Simulation summary

UNi4Zn in F-43m, #216, neutral nickel vacancy, cell size N_atoms = 24 by GGA-PBEsol -> mean outward relaxation of the nearest neighbours around the defect -0.076 Å, maximum host-atom displacement Δr_max 0.135 Å
La2Pt3GaSi4 in C222, #21, lanthanum-site barium, sublattice concentration 1/6 by GGA-PBEsol -> density of states within about 0.4 eV of the Fermi energy 0.352 states/eV per atom
RuNi4 in Immm, #71 by SevenNet-0 (machine-learned potential) -> softest optical mode frequency at q = 0 (negative if unstable) 92.03 cm-1
Y2HfGa2 in P4/mbm, (100) surface, 7.3 Å film by HSE12s (remark: doubtful: it includes the strain energy of another functional's geometry) -> γ_surf 1.73 J/m2